Calculated properties

With DFT (PBE), we obtain for neutral V_Hf (site 3 of 3) in Hf5ZrN6 [P-6m2] (periodic cell with 48 atoms) an electronic DOS in a window of about ±0.4 eV centered on the Fermi energy of 0.250 states/eV per atom.
With r2SCAN meta-GGA, we obtain for a two-dimensional crystal of PtSe2 an ionisation energy of 5.96 eV.